r2SCAN meta-GGA gives Sc₄Hf₃TaN₈ [R3̄m, No. 166] a length of lattice vector a of 6.336 Å and a c of 15.59 Å. PBEsol+DMFT gives FeGe2 [I4/mcm] a largest long-lived d-shell local moment in the paramagnetic state of 0.915 Bohr magnetons and a max. instantaneous d moment of 1.892 Bohr magnetons. HSE06 hybrid DFT predicts that the (101) facet of LaPd₄In₂ [I4/mmm, No. 139] (slab thickness = 4.4 Å) has a DOS within ~0.2 eV of EF of 0.526 states/eV per atom. vdW-DF gives a Bi-on-Te substitution (Bi_{Te}) (next to 1 As and 2 Sb) in SbAsTe₃ [Pnma, No. 62] (1/24 substitution) (remark: doubtful: it includes the strain energy of another functional's geometry) an energy of substitution of 0.8 eV. DFT-LDA gives the (010) facet of YScInN₃ [Pmmn, No. 59] (slab thickness = 7.1 Å) an ionization energy of 4.2 eV. PET-OMAD-S (machine-learned potential) gives Sb substituting for Nb (5-fold site) in Ba2Nb5O9 [P4/mmm] (1 in 10) an energy of substitution of 4.6 eV. DFT (PBEsol) gives a (001) thin film of NiAu (approximately 14 Å thick, with Cu on the outermost Au sites) a mean nearest-neighbor separation of 2.451 Å, a thickness between the outermost atoms of 10.91 Å and a separation between a replacement atom and the closest atom in the rest of the thin film of 2.409 Å. rev-vdW-DF2 gives a neutral S interstitial in TaMo3SSe7 [P3m1] (36-atom cell, from the pure elements) an E_f of 1.3 eV. HSE06 hybrid DFT predicts that a neutral interstitial C atom (Cᵢ) in Fe₃Sn₇ [Im3̄m, No. 229] (40-atom host supercell, Sn-rich regime) (remark: doubtful: it includes the strain energy of another functional's geometry) has an E_f of 2.1 eV. DFT (PBEsol) gives In4AlN5 [Cm] (remark: without LO-TO splitting) a highest optical phonon frequency at Γ of 658 cm-1. DFT (PBEsol) gives Sc₅Si₂Te [Fmmm, No. 69] a DOS within ~0.4 eV of EF of 1.254 states/eV per atom. HISS predicts that a neutral S vacancy (V_{S}) (next to 1 Bi and 2 Sb) in a sheet of Bi₂Sb₂S₃Te₃ (20 atoms/cell) has a calculated ε(lowest unoccupied) − ε(highest occupied) of 0.623 eV.